Computed values

r2SCAN meta-GGA predicts that In$_{2}$TeS$_{4}$ (100) (I4/m) (10.9-Å-thick slab) has a VBM depth below vacuum of 6.3 eV.

r2SCAN meta-GGA gives Te substituting for Cl in a sheet of HfS2Cl2 (1 in 12) a VBM depth below vacuum of 6.2 eV.

N12 gives Ba$_{2}$ThCu$_{2}$S$_{5}$ (010) (C2/m) (8.1-Å-thick slab) a VBM depth below vacuum of 3.8 eV.

HISS+SOC gives Al$_{5}$P$_{2}$AsSb$_{2}$ (100) (Imm2) (6.1-Å-thick slab) a VBM depth below vacuum of 5.8 eV.

DFT (PBEsol) gives the (10-10) surface of CsH (P63/mmc) (7.4 Å film) a VBM depth below vacuum of 2.1 eV.

DFT-LDA predicts that a sheet of AuI (C2/m) (number of layers: 2) has a VBM depth below vacuum of 4.8 eV.

MS1 gives a sheet of WMoTe$_{4}$ (Cmm2) (number of layers: 2) a VBM depth below vacuum of 4.9 eV.

HISS gives Hf$_{2}$WTiO$_{8}$ (100) (Cmm2) (10.0-Å-thick slab) a VBM depth below vacuum of 5.8 eV.

N12-SX gives Rb$_{2}$AgCoCl$_{6}$ (10$\bar{1}$0) (P$\bar{3}$m1) (17.8-Å-thick slab) a VBM depth below vacuum of 5.8 eV.

rVV10 predicts that a sheet of CdHgAsBr (Pmma) (number of layers: 2) has a VBM depth below vacuum of 5.8 eV.

r²SCAN+SOC gives ZnWO$_{4}$ (010) (P2$_{1}$/c) (11.7-Å-thick slab) a VBM depth below vacuum of 7.6 eV.

HSE06 hybrid DFT predicts that In$_{5}$Cl$_{3}$I$_{2}$ (100) (C2/m) (6.3-Å-thick slab) has a VBM depth below vacuum of 5.2 eV.

LAK gives Mg$_{2}$GeO$_{4}$ (010) (Pbam) (9.0-Å-thick slab) a VBM depth below vacuum of 6.8 eV.

r2SCAN meta-GGA gives V$_{2}$SiN$_{2}$S$_{2}$ (11$\bar{2}$0) (P$\bar{6}$m2) (6.0-Å-thick slab) a VBM depth below vacuum of 5.7 eV.

DFT-LDA predicts that the (010) surface of SrTeO4 (P2/c) (12.1 Å film) has a VBM depth below vacuum of 5.7 eV.

SG4 gives Mg$_{2}$Cd$_{3}$S$_{3}$Se$_{2}$ (100) (Imm2) (4.2-Å-thick slab) a VBM depth below vacuum of 5.7 eV.

MS0 predicts that a (100) film of KAuBr$_{3}$ (film thickness ~11 Å, plane indexed on the ordered lattice, Cl replacing the outermost Br atoms) has a VBM depth below vacuum of 5.3 eV.

DFT (PBEsol) gives CuBSSe (010) (Cc) (14.4-Å-thick slab) a VBM depth below vacuum of 5.1 eV.

HSE06+D3 gives a sheet of MgAu$_{2}$F$_{8}$ (C2/m) (number of layers: 2) a VBM depth below vacuum of 9.6 eV.

DFT (PBEsol) predicts that RbCa$_{2}$Cl$_{5}$ (100) (Immm) (4.2-Å-thick slab) has a VBM depth below vacuum of 6.7 eV.

DFT (PBEsol) gives the (10-11) surface of ilmenite-type MgGeO3 (R-3) (4.1 Å film) a VBM depth below vacuum of 5.4 eV.

DFT-LDA predicts that the (100) surface of Al5P3As2 (C2) (13.2 Å film) has a VBM depth below vacuum of 5.3 eV.

DFT-LDA predicts that Cd$_{5}$S$_{4}$Se (100) (I$\bar{4}$) (18.6-Å-thick slab) has a VBM depth below vacuum of 5.8 eV.

SG4 predicts that a sheet of Bi2Sb4SeTe8 (remark: doubtful) has a VBM depth below vacuum of 5.0 eV.